Calculations on ZrMoNi2Si4 (space group P4mm) with HSE12 yield a near-Fermi-level density of states (DOS, window half-width ≈ 0.2 eV) of 0.289 states/eV per atom.
With HSE12, we obtain for In2O2Te (space group I4/mmm) (constrained to the Bi2O2Te lattice) a near-Fermi-level density of states (DOS, window half-width ≈ 0.2 eV) of 0.189 states/eV per atom.
Calculations on Cu3Au-type PdCu3 with MS2 yield a near-Fermi-level density of states (DOS, window half-width ≈ 0.2 eV) of 0.395 states/eV per atom and a mean Fermi velocity ⟨v_F⟩ of 6.732 10⁵ m/s.
Calculations on Hf5Mn4Cu (space group P4/mmm) with SOGGA yield a near-Fermi-level density of states (DOS, window half-width ≈ 0.2 eV) of 1.126 states/eV per atom, an electron spin polarization in an energy window around E_F of -35.62 % and a maximum site-projected spin moment of 2.136 μB.
With r²SCAN, we obtain for AuPd2CuSn2 (space group P3m1) (uniaxial strain ∥ [1-100]: +1%, transverse dimensions constant) a near-Fermi-level density of states (DOS, window half-width ≈ 0.2 eV) of 0.305 states/eV per atom, an elastic strain energy of 0.921 meV atom⁻¹ and a tension-positive uniaxial stress of 1.663 GPa.
With LDA, we obtain for CeReIn5 (space group P4/mmm) a near-Fermi-level density of states (DOS, window half-width ≈ 0.2 eV) of 1.134 states/eV per atom, an electron spin polarization in an energy window around E_F of 13.41 % and a maximum site-projected spin moment of 0.165 μB.
Calculations on Pd7Li3 (space group C2/m) with r²SCAN yield a near-Fermi-level density of states (DOS, window half-width ≈ 0.2 eV) of 0.730 states/eV per atom.
With r²SCAN, we obtain for Hf3Zr3PtSb2 (space group P-62m) a near-Fermi-level density of states (DOS, window half-width ≈ 0.2 eV) of 0.561 states/eV per atom.
Calculations on Gd2Li2In (space group P4/mbm) with r²SCAN yield a near-Fermi-level density of states (DOS, window half-width ≈ 0.2 eV) of 0.480 states/eV per atom, an electron spin polarization in an energy window around E_F of -12.71 %, a G_H of 12.90 GPa, a VRH Young's modulus of 34.94 GPa, a C11 of 49.13 GPa and a C12 of 45.35 GPa.
Calculations on Pd4Ag5 (space group C2/m) with vdW-DF yield a near-Fermi-level density of states (DOS, window half-width ≈ 0.2 eV) of 0.334 states/eV per atom.
With HSE06, we obtain for Sr2Ni3ZnGe4 (space group P-4m2) a near-Fermi-level density of states (DOS, window half-width ≈ 0.2 eV) of 0.325 states/eV per atom.
With PBEsol, we obtain for TiNb4 (space group C2/m) (uniaxial [100] strain of +0.8%) a near-Fermi-level density of states (DOS, window half-width ≈ 0.2 eV) of 1.449 states/eV per atom, an elastic strain energy of 0.343 meV atom⁻¹ and a tension-positive uniaxial stress of 1.006 GPa.
Calculations on RuPtRhAl (space group F-43m) (constrained to the RuPtNiAl lattice) with r²SCAN (remark: doubtful: the average over energy may be far from the value at the Fermi level itself, and can even change the other way) yield a near-Fermi-level density of states (DOS, window half-width ≈ 0.2 eV) of 1.316 states/eV per atom.
With HSE12, we obtain for CoIn (space group C2/m) a near-Fermi-level density of states (DOS, window half-width ≈ 0.2 eV) of 0.234 states/eV per atom, an electron spin polarization in an energy window around E_F of -6.63 % and a maximum site-projected spin moment of 2.038 μB.
With HSE06+D3(BJ), we obtain for V3Se4Te2 (space group P-6m2) a near-Fermi-level density of states (DOS, window half-width ≈ 0.2 eV) of 0.096 states/eV per atom, an electron spin polarization in an energy window around E_F of -33.77 % and a maximum site-projected spin moment of 1.441 μB.
With LDA, we obtain for L1₁-ordered PtCu a near-Fermi-level density of states (DOS, window half-width ≈ 0.2 eV) of 0.410 states/eV per atom and a mean Fermi velocity ⟨v_F⟩ of 7.580 10⁵ m/s.
Calculations on Ag2Al5 (space group C2/m) with AM05 yield a near-Fermi-level density of states (DOS, window half-width ≈ 0.2 eV) of 0.366 states/eV per atom.
Calculations on TiMnTe4 (space group P-3m1) with LDA (VWN) yield a near-Fermi-level density of states (DOS, window half-width ≈ 0.2 eV) of 0.625 states/eV per atom, an electron spin polarization in an energy window around E_F of -26.65 % and a maximum site-projected spin moment of 2.732 μB.
Calculations on InGeSb (space group Cm) with OFR2 yield a near-Fermi-level density of states (DOS, window half-width ≈ 0.2 eV) of 0.390 states/eV per atom.
Calculations on TaTiNbMo5 (space group I4mm) with r²SCAN yield a near-Fermi-level density of states (DOS, window half-width ≈ 0.2 eV) of 0.647 states/eV per atom.
With rev-vdW-DF2, we obtain for ordered Nb0.75Ta0.25Mo (space group P4/mmm) a near-Fermi-level density of states (DOS, window half-width ≈ 0.2 eV) of 0.645 states/eV per atom.
Calculations on Co2Pd2Ni3 (space group Cm) (+4.5% shear strain between [010] and [100]) with PBEsol yield a near-Fermi-level density of states (DOS, window half-width ≈ 0.2 eV) of 1.139 states/eV per atom, an electron spin polarization in an energy window around E_F of -75.65 %, a maximum site-projected spin moment of 1.890 μB, an elastic strain energy of 10.15 meV atom⁻¹ and a shear component of the stress tensor of 6.096 GPa.
With r²SCAN, we obtain for BaPdRuGe2 (space group I-4m2) (on the lattice of CaPdRuGe2) a near-Fermi-level density of states (DOS, window half-width ≈ 0.2 eV) of 0.423 states/eV per atom.
With PBEsol, we obtain for AgCu2Sn4 (space group R-3m) a near-Fermi-level density of states (DOS, window half-width ≈ 0.2 eV) of 0.405 states/eV per atom.